formula & symmetry & system & method & remark & result \\
\hline
rock-salt cadmium telluride & - & (111) plane strained biaxially by +1.5% & optB88-vdW & - & density of states within about 0.2 eV of the Fermi level 0.505 states/eV per atom; mean Fermi velocity 5.456 10⁵ m/s \\
TiMo₇ & Cmmm & (100) plane strained biaxially by -3%, remaining dimensions unchanged & LDA & - & density of states within about 0.2 eV of the Fermi level 0.675 states/eV per atom \\
Ti₂RuFeO₆ & Cm & - & r²SCAN & - & density of states within about 0.2 eV of the Fermi level 0.129 states/eV per atom; spin polarisation near the Fermi level -62.45 %; largest spin moment on one atom 3.690 μB \\
Ta2Ga3 & P-1 & - & r2SCAN-L & - & density of states within about 0.2 eV of the Fermi level 0.402 states/eV per atom \\
VRh₃ & Pm3̄m & (001) plane strained biaxially by +0.8% & HSE06 & doubtful: the average over energy may be far from the value at the Fermi level itself, and can even change the other way & density of states within about 0.2 eV of the Fermi level 0.365 states/eV per atom \\
Ta₄N₃ & I4/mmm & - & r²SCAN & - & density of states within about 0.2 eV of the Fermi level 0.268 states/eV per atom \\
TiNbCo₅Ni & Pmm2 & - & LDA & - & density of states within about 0.2 eV of the Fermi level 1.097 states/eV per atom; largest spin moment on one atom 0.000 μB \\
Y₂MnCuSi₄ & Amm2 & lattice fixed to that of La₂MnCuSi₄ & PBEsol & - & density of states within about 0.2 eV of the Fermi level 0.683 states/eV per atom; spin polarisation near the Fermi level -38.63 %; largest spin moment on one atom 1.597 μB \\
La₂Sc₂HfZrPt₄ & C222 & +6.75% shear, axes [100] and [001] & r²SCAN & - & density of states within about 0.2 eV of the Fermi level 0.876 states/eV per atom; energy relative to the unstrained cell 16.43 meV/atom; shear stress 3.256 GPa \\
RhPd₄Zn₅ & P4/mmm & - & r²SCAN & - & density of states within about 0.2 eV of the Fermi level 0.259 states/eV per atom \\
Al₅NAs₂Sb₂ & Cm & - & r²SCAN & - & density of states within about 0.2 eV of the Fermi level 0.064 states/eV per atom \\
Ta₂Ni₇ & C2/m & - & BLYP & - & density of states within about 0.2 eV of the Fermi level 0.696 states/eV per atom \\